Computed values

- LiGaGeSe4 (I-4): r2SCAN+rVV10 crystallographic density D_x 4.55 g/cm^3, atomisation energy per atom 3.51 eV atom⁻¹
- Ba2ZnSi2O7 (C2/c): r2SCAN+rVV10 (remark: without LO-TO splitting) top zone-centre optical mode 988 1/cm
- TlGeSbO6 (P312): r2SCAN meta-GGA electron effective mass 0.18 m_e
- BaCaTi2O6 (Amm2): r2SCAN meta-GGA magnetization M 0.0 μ_B/atom
- MgIn2 (I4/mmm): PBEsol with the coupling to phonons Sommerfeld constant γ 4.98 mJ/(mol K²)
- AgGaBr4 (I4_1/a): r2SCAN+rVV10 static k value 7
- Ag3VO4 (I-42m): r2SCAN+rVV10 crystallographic density D_x 6.11 g/cm^3, energy relative to competing phases 46 meV/atom, atomisation energy per atom 4.46 eV atom⁻¹
- B2 TiRu: r2SCAN meta-GGA crystallographic density D_x 8.58 g/cm^3, atomisation energy per atom 6.33 eV atom⁻¹, density of states at the Fermi level 0.23 per eV per atom